First-principles data

We ran vdW-DF-C09 on TiVMoRuN2 in C2, #5 (remark: doubtful: it includes the strain energy of another functional's geometry) and found that its energy of mixing from Ti2MoRuN2 and V2MoRuN2 in the Imm2 structure is -6.627 meV/atom.